Task: estimate the r2SCAN result for LiAlSiS4 (space group I-4).
Answer: electronic dielectric constant 4.23, minimum optical phonon frequency at q = 0 119 cm⁻¹ and frequency of the highest optical mode at the Γ point (LO–TO splitting included) 579 cm⁻¹

Q: What does r2SCAN give for KSeCN (space group P-1)?
A: The electronic dielectric constant is 2.80.

Q: What does r2SCAN give for ZrO(C4O4) (space group P1)?
A: The electronic dielectric constant is 3.82.

Task: estimate the r2SCAN result for Tl4ICl3 (space group Im-3m).
Answer: electronic dielectric constant 5.59

Q: What does r2SCAN give for KLiBeF4 (space group R3)?
A: The electronic dielectric constant is 1.75.

Q: What does r2SCAN give for Na2LiAlF6 (space group R3)?
A: The electronic dielectric constant is 1.85.

Q: What does r2SCAN give for pyrochlore-type WO3?
A: The electronic dielectric constant is 5.34, the minimum optical phonon frequency at q = 0 is -174 cm⁻¹ and the frequency of the highest optical mode at the Γ point (LO–TO splitting included) is 986 cm⁻¹.
In experiments on WO3 (P21/c), the electronic permittivity is 5 (300 K).

Q: What does r2SCAN give for double perovskite Ba2LuSbO6?
A: The electronic dielectric constant is 4.03, the minimum optical phonon frequency at q = 0 is 70 cm⁻¹ and the frequency of the highest optical mode at the Γ point (LO–TO splitting included) is 757 cm⁻¹.

Q: What does r2SCAN give for NaZr2N3 (space group Immm)?
A: The electronic dielectric constant is 8.79, the minimum optical phonon frequency at q = 0 is 137 cm⁻¹, the frequency of the highest optical mode at the Γ point (LO–TO splitting included) is 651 cm⁻¹ and the average frequency of the IR-active modes is 155 cm⁻¹.

Task: estimate the r2SCAN result for CsTa(BO3)2 (space group R-3m).
Answer: electronic dielectric constant 3.17, minimum optical phonon frequency at q = 0 64 cm⁻¹, frequency of the highest optical mode at the Γ point (LO–TO splitting included) 1422 cm⁻¹ and average frequency of the IR-active modes 168 cm⁻¹

Task: estimate the HSE06 result for Ruddlesden–Popper Nd2Ti2O5S2.
Answer: electronic dielectric constant 5.64, minimum optical phonon frequency at q = 0 63 cm⁻¹, frequency of the highest optical mode at the Γ point (LO–TO splitting included) 1055 cm⁻¹, maximum principal value of the titanium Born effective charge tensor 7.18 e and refractive index for light polarised along the slowest principal axis 2.38

Q: What does r2SCAN give for NbO2Cl (space group Ama2)?
A: The electronic dielectric constant is 4.13.

Q: What does r2SCAN give for SiO2 (space group C2/m)?
A: The electronic dielectric constant is 2.39.
Measurements on SiO2 (α-quartz, P3121) find an electronic permittivity of 2.4.

Q: What does r2SCAN give for SrZnPF (space group P4/nmm)?
A: The electronic dielectric constant is 6.24, the minimum optical phonon frequency at q = 0 is 76 cm⁻¹, the frequency of the highest optical mode at the Γ point (LO–TO splitting included) is 387 cm⁻¹, the lowest polar phonon frequency is 76 cm⁻¹ and the birefringence Δn at zero frequency is 0.60.

Q: What does r2SCAN give for InAlN2 (space group Pna21)?
A: The electronic dielectric constant is 5.50, the minimum optical phonon frequency at q = 0 is 110 cm⁻¹, the frequency of the highest optical mode at the Γ point (LO–TO splitting included) is 801 cm⁻¹ and the average frequency of the IR-active modes is 426 cm⁻¹.

Task: estimate the r2SCAN result for NaAuTe (space group Cmcm).
Answer: electronic dielectric constant 6.30, minimum optical phonon frequency at q = 0 -21 cm⁻¹ and frequency of the highest optical mode at the Γ point (LO–TO splitting included) 194 cm⁻¹

Q: What does r2SCAN give for Na2S (space group P6_3mc)?
A: The electronic dielectric constant is 3.52.

Q: What does r2SCAN give for Ba3Lu4(PO4)6 (space group P2_1)?
A: The electronic dielectric constant is 2.84, the minimum optical phonon frequency at q = 0 is 40 cm⁻¹ and the frequency of the highest optical mode at the Γ point (LO–TO splitting included) is 1181 cm⁻¹.

Task: estimate the r2SCAN result for Sr7ClF13 (space group P3).
Answer: electronic dielectric constant 2.35, minimum optical phonon frequency at q = 0 61 cm⁻¹, frequency of the highest optical mode at the Γ point (LO–TO splitting included) 409 cm⁻¹ and average frequency of the IR-active modes 143 cm⁻¹

Task: estimate the r2SCAN result for CsC2O2 (space group C2/m).
Answer: electronic dielectric constant 2.77

Task: estimate the HSE06 result for K2Pt(CN)4 (space group P2_1/c).
Answer: electronic dielectric constant 2.30, minimum optical phonon frequency at q = 0 21 cm⁻¹ and frequency of the highest optical mode at the Γ point (LO–TO splitting included) 2266 cm⁻¹

Q: What does r2SCAN give for ZnNbVO6 (space group Cm)?
A: The electronic dielectric constant is 5.08.

Task: estimate the r2SCAN result for Sn3TeI2Br2 (space group P-3m1).
Answer: electronic dielectric constant 8.29

Q: What does r2SCAN give for RbCl5 (space group I4/mmm)?
A: The electronic dielectric constant is 2.81.

Q: What does r2SCAN give for Na3PO4 (space group Pmn2_1)?
A: The electronic dielectric constant is 2.17, the min. optical phonon freq. is 79 cm⁻¹, the frequency of the highest optical mode at the Γ point (LO–TO splitting included) is 1095 cm⁻¹ and the dielectric factor 1/ε∞ − 1/ε0 in the Fröhlich coupling is 0.239.

Q: What does r2SCAN give for Li3InTe2I2 (space group R-3m)?
A: The electronic dielectric constant is 6.69.

Q: What does r2SCAN give for monoclinic Ga2S3 (space group Cc)?
A: The electronic dielectric constant is 5.58.
Experiment gives Ga2S3 (γ, F-43m) an electronic permittivity of 5.8 (298 K, infrared reflectivity).

Task: estimate the r2SCAN result for CsCu3S2 (space group P-3m1).
Answer: electronic dielectric constant 5.01

Q: What does HSE06 give for half-Heusler LiZnSb?
A: The electronic dielectric constant is 11.76, the minimum optical phonon frequency at q = 0 is 151 cm⁻¹ and the frequency of the highest optical mode at the Γ point (LO–TO splitting included) is 310 cm⁻¹.

Q: What does r2SCAN give for ScP3O8F2 (space group P1)?
A: The electronic dielectric constant is 2.38, the minimum optical phonon frequency at q = 0 is 64 cm⁻¹ and the frequency of the highest optical mode at the Γ point (LO–TO splitting included) is 1359 cm⁻¹.

Task: estimate the r2SCAN result for Sr4CoTaO8 (space group Cmmm).
Answer: electronic dielectric constant 4.58, min. optical phonon freq. 104 cm⁻¹, frequency of the highest optical mode at the Γ point (LO–TO splitting included) 860 cm⁻¹, refractive index for light polarised along the slowest principal axis 2.16 and maximum principal value of the tantalum Born effective charge tensor 7.71 e

Task: estimate the r2SCAN result for InSbSe3 (space group R3m).
Answer: electronic dielectric constant 12.93, min. optical phonon freq. 38 cm⁻¹, frequency of the highest optical mode at the Γ point (LO–TO splitting included) 208 cm⁻¹, refractive index for light polarised along the slowest principal axis 3.90 and average transverse effective charge of indium 3.96 e